Q: What does GGA-PBEsol give for a (010) surface slab of La3Bi7 (thickness ≈ 13 Å)?
A: The unit-cell parameter a is 4.814 Å, the b-axis length is 4.845 Å, the average nearest-neighbor distance ⟨dNN⟩ is 3.361 Å and the thickness between the outermost atoms is 10.46 Å.